compound; theory; energy per unit interface area [J/m^2]
Hf5Si3/Si(001) Schottky junction, with interfacial Mg; r²SCAN; 0.85
PtSi/3C-SiC(001) Schottky junction; r²SCAN; 1.04